Computed values

hydroxylated wz-ZnO(0001) (5.6 μ-OH nm⁻²), surface Zn atom (bonded to 3 O, and to C of the adsorbate; 1.0 Å below the adsorbate-free surface's top heavy atom) beside reacted InMe3 (split into C2H6In (on O) and CH3 (on Zn)), adsorbate coverage of 0.92 per nm²
functional: r2SCAN ΔSCF on r2SCAN+rVV10 geometries
remark: its lab check passed, but had no case like this; the slab has an unscreened polarization field; other products may be lower
final-state (screening) contribution to the Zn 2p3/2 binding energy shift from the substrate line: -0.24 eV